Simulation summary

[r2SCAN ΔSCF on r2SCAN+rVV10 geometries] β-Si3N4(0001) (6.0 NH2/nm², 6.0 NH/nm²), C atom (in C9H21O3Ti; bonded to 3 H and C; one of 6 alike) of the adsorbed product of the step N-H* + Ti(OiPr)4 → N-Ti(OiPr)3* + iPrOH, adsorbed at an areal density of 0.67/nm² (remark: its lab check passed, but had no case like this; the product may have lower forms): C 1s binding energy (referenced to the vacuum level of the adsorbate-free surface, calibrated to one measured line) = 289.20 eV